formula  case  method  remark  change in vacuum level on adsorption (after minus before) [eV]
α-cristobalite SiO2(101) with 4.9 single silanols per nm²  adsorbed product of the step O-Hf(NEtMe)3* + N2H4 → O-Hf(NEtMe)2(NHNH2)* + HNEtMe (earlier: Hf(NEtMe)4 binds at O-H and loses NEtMe as HNEtMe), coverage 0.61 per nm²  r²SCAN on r²SCAN+rVV10 geometries  the product may have lower forms  -0.67
hydroxylated α-Al2O3(0001) termination with 15.3 μ-OH/nm²  intact adsorbed AlMe3, coverage 0.73 per nm²  r²SCAN on r²SCAN+rVV10 geometries  -  0.75